{"formula": "diamond (Fd-3m) with N on 0.781% of the C sites (1.4×10²¹ cm⁻³)", "case": "periodic array of neutral dopants, at the undoped r2SCAN lattice, site symmetry 3m, no spin-orbit coupling", "xc": "LAK on r2SCAN geometries", "remark": "not checked against measurements; one dopant per cell can't show mixed charge states", "number of free carriers per dopant in the host's bands": 0.00}